Simulation summary

crystal; space group; case; functional; remark; result
monoclinic ZrO2; P21/c, monoclinic; defect pair of nitrogen at the oxygen position and nitrogen at the oxygen position (N_O–N_O), charge +3, spin 1/2, on the O site with 3 Zr at a mean 2.09 Å and the O site with 3 Zr at a mean 2.09 Å, about C1 symmetry, nucleus: Zr with 6 O at 2.04 to 2.26 Å and 1 N at 2.49 Å, 2.49 Å from the atom with the most spin; DD-PBE0 on HSE06 geometries; the isotropic part lacks core polarization; ⁹¹Zr dipolar hyperfine term T (A∥ = a_iso + 2T) -3.19 MHz
the aqueous cleavage of the Si-Ge bond of SiH2(GeH3)-GeH3 (a cluster model of SiGe) by F⁻ with NH4⁺; -; 3 further explicit waters, etchant at 1 mol/L, its parts already together, associative path; PBE0-D3(BJ)/SMD//B3LYP-D4; "this method missed its lab check; no saddle was found, so a constrained structure stands in for it"; G_rel of the 3rd TS (Si-O bond-forming step, T = 25 °C, zero at separated reactants) 86.8 kJ mol⁻¹
c-Si; -; magnesium interstitial (Mg_i), charge +1, spin 1/2, about Td symmetry, nucleus: Si with 4 Si at 2.35 to 2.36 Å, 9.74 Å from the atom with the most spin, mean of 12 alike; DD-PBE0 on HSE06 geometries; "probably depends on the cell's size; sensitive to the k-mesh"; site spin magnetisation (Voronoi-cell integration) 0.005 electrons
cubic InP; F-43m, cubic; Fe on In's site at the P core of the 30° Shockley partial, Burgers vector 1/6⟨112⟩, line along ⟨110⟩, glide plane (111), core structure: glide set, with its core atoms paired along the line, one defect per 16.7 Å of line; HSE06 on r2SCAN geometries; not checked against measurements; "thermodynamically stable defect charge state at the core, midgap Fermi level -1 e; most stable charge state in the bulk with the Fermi level at mid-gap -1 e; bulk defect level (0/-1) above E_v 0.62 eV"
V_O near the Al2O3/Ge(001) interface; -; 0.6 Å into a-Al2O3 from interface 2 (lower Ge(001)/a-Al2O3 interface), site bonded to 1 Al and 2 Ge; HSE06; "one site in one model; shallow levels aren't counted"; single stable charge state over the full range of E_F in the Ge gap 0.00 e
Ni; Fm-3m; A step (close-packed, with a square microfacet) on the (111) surface, unreconstructed, one layer high, from the vicinal (112) surface with terraces 5.7 Å wide; LDA on rescaled PBEsol geometries; such dipoles came out smaller than the few measured ones; step-induced dipole moment μ per edge repeat (μ > 0 lowers the work function) 0.121 D
ZrHfO4; Pc, monoclinic; defect pair of carbon at the oxygen position and nitrogen at the oxygen position (C_O–N_O), polar orthorhombic phase, Hf and Zr in alternate (001) planes, charge 0, spin 1/2, on the O site with 2 Hf and 2 Zr at a mean 2.19 Å and the O site with 2 Hf and 2 Zr at a mean 2.19 Å, about C1 symmetry, nucleus: Hf with 6 O at 2.03 to 2.39 Å and 1 C at 2.60 Å, 2.6 Å from the atom with the most spin; PBEsol on HSE06 geometries; -; site spin magnetisation (Voronoi-cell integration) 0.048 electrons
amorphous In-Zn-O with In:Zn = 1:1; -; "O atom (bonded to 4 In; 3.24 Å from the defect) at interstitial H (charge -1; as a hydroxyl; nearest metals In at 2.5 Å, In at 2.5 Å, In at 2.7 Å, Zn at 2.8 Å and In at 2.9 Å)"; r2SCAN; "such values missed their lab check; a learned potential made the glass; it may ionize in a larger cell; metals trap two of the electrons, and in HSE06 such forms are almost never as stable as charge +1"; "¹⁷O QCC (C_Q) 2.78 MHz; η_Q 0.71"
gas-phase reaction GaMe2(GeH3) → GaMe2 + GeH3; -; -; a collision-limit estimate on ωB97M-V//PBE0-D3(BJ); not checked against measurements; "log10 of the upper limit to the high-pressure-limit rate constant (s⁻¹) at 200 °C -13.0; log10 of the upper limit to the high-pressure-limit rate constant (s⁻¹) at 300 °C -7.7; log10 of the upper limit to the high-pressure-limit rate constant (s⁻¹) at 400 °C -4.0"
elementary step *HfNF2 → *HfF2 + *N on the Hf/N-terminated (100) facet of HfN; -; -; rev-vdW-DF2; "the saddle has no imaginary mode on a rigid slab; a much lower path may exist"; "Hf-N bond length in the transition state (breaking bond) 2.96 Å; Bader charge on the adsorbate in the transition state (net) -1.39 e; ΔE_ZPE‡ for the forward reaction -0.03 eV"
thermal ALD of Al3Sc on Al/Sc-terminated Al3Sc(111) from Sc(Me-amd)Cp2, then Al(CH3)2Cl, then H2; -; doses: 10 Pa for 2 s then 100 Pa for 10 s then 100 Pa for 10 s, with 5 s purges, Me-amd: N,N'-dimethylacetamidinate; a mean-field microkinetic model on optB88-vdW//rev-vdW-DF2 (worse than guessing on published processes); "this model missed its lab check; the model has no sink for the precursor's carbon, so any that stays limits growth; saturation is unsure, as dense layers rebuild the surface; the cycles deposit an excess of the co-reactant's metal, with solid AlN favoured; the co-reactant alone keeps depositing its own metal"; net per-cycle Al growth at 400 °C 4.4 atoms/nm²
V_O–2F complex near the a-Al2O3/monolayer WSe2 interface; -; 1.7 Å from interface 1 on the amorphous Al2O3 side; HSE06+D3(BJ); "one site in one model; a lower structure may be missing; not checked against measurements"; binding energy (positive if bound) relative to 2 free F atoms (Fermi level at the VBM of monolayer WSe2) 11.03 eV
tetragonal AlTiN2; I41/amd, tetragonal; carbon interstitial (C_i), C on the N site with the host atom pushed off it, p(CH4) = p(H2) = 1 bar, assuming no compound formation; r2SCAN; not checked against measurements; "log10 of the equilibrium concentration of dissolved C in atoms per host atom at 100 °C -71.8; log10 of the equilibrium concentration of dissolved C in atoms per host atom at 400 °C -37.5; log10 of the equilibrium concentration of dissolved C in atoms per host atom at 800 °C -21.4"
antiferrodistortive TiSrO3; -; iridium at the titanium position (Ir_Ti), net spin moment: 1 μB for charge 0, 0 μB for charge -1; r2SCAN; "the carrier changes its orbital on the way; depends on the cell's size; may include a distortion of the host itself; from an extrapolated curve; such barriers missed their lab check, and real ones can be far lower"; height of the crossing point above the initial-state minimum in the configuration coordinate diagram, hole capture at q = -1 0.14 eV
OH-terminated α-cristobalite SiO2(101) with 4.9 OH nm⁻² as single silanols; -; "reaction O-TiBr3* + H2O → O-TiBr2(OH)* + HBr (co-reactant's ligand exchange; following O-H* + TiBr4 → O-TiBr3* + HBr; the grafted Ti is bonded to one O of the surface), lateral cell size 1.63 nm²"; r2SCAN+rVV10; charges from the smooth valence density; "net Bader charge of the reacting Ti at the TS 2.09 e; net Bader charge of the reacting Br at the TS -0.58 e"
reaction CHNH* → CH* + NH* on the Al/Ni termination of NiAl(110) precovered by Al(CH3) at 5.3 per nm²; -; lateral cell area: 0.94 nm²; optB88-vdW//rev-vdW-DF2; "the same calculation in rev-vdW-DF2 missed its lab check on clean surfaces' barriers; an adsorbed state may be short-lived"; reverse reaction barrier with respect to separately adsorbed products 1.34 eV
zinc blende GaAs; F-43m, cubic; defect pair of boron at the gallium position and oxygen at the arsenic position (B_Ga–O_As), charge 0, spin 1/2, about C3v symmetry, nucleus: As with 1 B at 2.06 Å and 3 Ga at 2.47 to 2.49 Å, 2.06 Å from the atom with the most spin, mean of 3 alike; PBEsol on HSE06 geometries; this charge is never the stable one; "quadrupole coupling constant e²qQ/h of ⁷⁵As 8.24 MHz; site spin magnetisation (Voronoi-cell integration) 0.009 electrons"
Ir(acac)(CO)2 + GeH4 → IrH(GeH3)(acac)(CO)2 (oxidative addition, gas phase); -; acac: acetylacetonate; ωB97X-D3(BJ); -; "entropy change of the reaction at 298 K and 1 bar -133.3 J/(mol K); ΔZPVE from reactants to products 5.7 kJ mol⁻¹"
SiO2/4H-SiC(1-100) stack; -; "C atom (bonded to 4 Si at 1.82 to 2.00 Å; 2.0 Å from the defect's centre; 0.3 Å into the 4H-SiC from the interface) at a Si dangling bond (backed by three C) (charge -1; at the interface) in a stack"; r2SCAN ΔSCF on HSE06 geometries; "atoms' shifts narrowly missed their lab check; one small model of the interface"; C 1s CLS vs. the mean BE inside defect-free 4H-SiC -0.85 eV
otherwise hydrogen-covered AlN(0001) surface; -; "reaction N2H4(g) + C2H5* → N2H3* + C2H6(g) (exchange with a surface group; the molecule's H atom bonds to the surface group's C atom, and the rest of the molecule stays on the surface) at a surface Al atom, H on three top atoms in four, a neighbouring Al bears H, 1.00 nm² cell"; RPBE//r2SCAN+rVV10; "not checked against measurements; the surface rearranged as it relaxed"; "E_ads before reaction (negative = bound) -1.61 eV; reaction energy from separated reactants to separated products -2.36 eV; pre-desorption reaction energy E_rxn (vs. separated reactants) -2.25 eV; desorption energy E_des of the gaseous product -0.12 eV"
gaseous Mo(acac)2; -; name: bis(acetylacetonato)molybdenum; binary-encounter-Bethe (BEB) theory on G0W0 levels//ωB97X-D3(BJ); not checked against measurements; "Maxwellian electron-impact ionization rate coefficient at T_e = 2 eV 2.1e-15 m³/s; Maxwellian electron-impact ionization rate coefficient at T_e = 3 eV 1.2e-14 m³/s; Maxwellian electron-impact ionization rate coefficient at T_e = 5 eV 6.2e-14 m³/s; Maxwellian electron-impact ionization rate coefficient at T_e = 10 eV 2.8e-13 m³/s"
zinc blende ZnS; -; defect pair of chlorine at the sulfur position and sodium at the zinc position (Cl_S–Na_Zn), energetically preferred configuration in each charge state; HSE06; not checked against measurements; "defect relaxation volume for q = 0 15.8 Å^3; formation energy sensitivity to equibiaxial tensile strain in the (001) plane for the defect with charge 0, ∂E_form/∂ε -61 meV/%; lowest slope of formation energy vs. tensile strain among defect orientations, uniaxial stress along [110], charge 0 -32 meV/%; rate of change of the formation energy with uniaxial-stress tensile strain along [110], q = 0, highest value over orientations -30 meV/%"
(Na, Ta) co-substituted perovskite CaTiO3 (1 Na on Ca sites and 1 Ta on Ti sites per 8 formula units); -; SG P1, 1 SQS cell, unstressed, pc axes a ≤ b ≤ c; PBEsol; the same calculation in PBEsol on the r2SCAN+rVV10 structure missed its lab check; "ε_∞,aa 6.02; high-frequency relative permittivity ε_∞ in the b direction 5.99; ε^∞_cc 5.90"
extra H₂O molecule, whole or dissociated into two OH groups, in amorphous In-Ga oxide (In:Ga = 1:5); -; at a site beside a void where it rests at charge 0 as two hydroxyls, with O bonded to Ga at 1.94 Å, In at 2.18 Å, In at 2.62 Å, and O bonded to Ga at 2.06 Å, In at 2.15 Å; HSE06; "a learned potential made the glass; not checked against measurements, and a related check on crystals missed; one site in one model; includes a lasting rearrangement of the glass"; reaction energy for dissociation of the molecule into two hydroxyls -0.31 eV
a single W adatom on Cu(111) with Co in a quarter of its top layer; -; -; PBEsol; the added element's arrangement is assumed; "shortest adatom–Cu bond length at the saddle point of the hop with the lowest activation energy 2.25 Å; vertical distance above the clean surface's outermost atom at the saddle of the minimum-barrier hop 1.32 Å; atoms-in-molecules (AIM) charge at the saddle point of the minimum-barrier hop 0.44 e; abs(m_s) of the adatom from Hirshfeld partitioning, saddle point of the lowest-barrier hop 0.67 Bohr magnetons"
SiH2Cl2 adsorbate on the CoSi(100) slab with mixed Co–Si termination and a pre-existing adlayer of 3.4 CO units per nm²; -; lateral cell area: 1.17 nm²; rev-vdW-DF2; -; "d_min(Cl–Co), adsorbate Cl to surface Co 2.33 Å; d_min(Si–Co), adsorbate Si to surface Co 2.22 Å; d_min(H–Co), adsorbate H to surface Co 1.52 Å; largest Cl-Si bond length inside the adsorbate 2.28 Å; largest Si-H bond length inside the adsorbate 1.89 Å"
amorphous In-Ga-Zn oxide (In:Ga:Zn = 1:3:6); -; "O atom (neighbours Ga at 1.86 Å (which has 4 O), Zn at 1.91 Å (4 O), Zn at 2.00 Å (4 O), Zn at 2.14 Å (5 O); 3.31 Å from the defect) at an O vacancy with one H 3.7 Å away (charge -1; as H on metal; the missing O was bonded to 1 Ga and 3 Zn; the metals nearest to the vacant site are Ga at 1.3 Å, Ga at 1.7 Å, Zn at 2.3 Å, Zn at 3.3 Å and Zn at 3.4 Å)"; r2SCAN; "such values missed their lab check; a learned potential made the glass; metals trap two of the electrons, and in HSE06 such forms are almost never as stable as charge +1"; "¹⁷O QCC (C_Q) 2.13 MHz; η_Q 0.67"
amorphous In-Ga oxide (In:Ga = 2:1); -; "Ga atom (bonded to 4 O; 3.95 Å from the defect) at an O vacancy holding one H (charge +1; as H on metal; the missing O was bonded to 4 In; nearest metals In at 2.1 Å, In at 2.1 Å, In at 2.4 Å, In at 2.5 Å and Ga at 3.4 Å)"; r2SCAN; "such values missed their lab check; a learned potential made the glass"; "⁷¹Ga quadrupolar coupling constant C_Q -23.9 MHz; η_Q 0.89"
quartz-type GeO2; -; germanium-site vacancy (V_Ge), net spin moment: 1 μB for charge -3, 0 μB for charge -4; r2SCAN; "one charge is never the lowest (negative U); an unsure charge correction; one vibration describes it poorly; such values missed their lab check"; "ħΩ (charge -3, -3/-4 configuration coordinate) 15 meV; S (q = -4, from the q = -3 geometry) 46; ħΩ (charge -4, -3/-4 configuration coordinate) 26 meV"
cyclo[CH2CH2CH2CH2CH2](ads) → cyclo[CH2CH2CH2CH2CH](ads) + H(ads) on Mo/Si-terminated MoSi2(110) (tetragonal phase); -; -; rev-vdW-DF2; -; "C-H bond length in the transition state (breaking bond) 1.80 Å; magnitude of the TS imaginary frequency with the slab atoms held fixed 494 cm-1; Bader charge on the adsorbate in the transition state (net) -0.52 e; ΔE_ZPE‡ for the forward reaction -0.15 eV"
H-containing B_Si complex near the SiO2/Si(001) interface (model no. 3); -; 3.5 angstroms inside the silicon from interface 1; HISS; "one site in one model; not checked against measurements"; "E_b(H) at constant q = 0 (vs. free H atom, E_b > 0 means bound) 3.01 eV; E_b(H) at constant q = -1 (vs. free H atom, E_b > 0 means bound) 1.84 eV; BE relative to gas-phase atomic H (E_F − E_V = 0 in Si, positive = favorable binding) 3.01 eV; H binding energy with respect to the isolated atom, Fermi energy at the centre of the Si band gap (positive if binding is favourable) 2.33 eV; energy required to remove H as a free atom with E_F at the bottom of the Si conduction band 1.84 eV"
hexagonal Co; P63/mmc, hexagonal; free-standing 1.19 nm thick (0001) film, slab of 6 atomic layers, ordered Cl adlayer (9.6 atoms/nm²) on the top surface, 300 K, transport along [11-20]; r2SCAN on rescaled PBEsol geometries; "not checked against measurements; the adsorbed atoms are so close that they probably repel and overlap"; "G_ball/W 13.9 G₀/nm; area-normalized ballistic conductance 0.896 ×10¹⁵ S/m²; Sharvin conductance per unit area relative to the bulk value 0.845; ratio of electrical conductivity to that of the bulk for a common constant relaxation time 0.765; percentage of ballistic conductance carried by majority-spin electrons 53 %"